DFT results

Crystal  Space group  Functional  Remark  Energy of mixing from In2TeS5 and Ga2TeS5 in the P1 structure [meV/atom]
InGaTeS5  P1  WC  doubtful: it includes the strain energy of another functional's geometry  1.538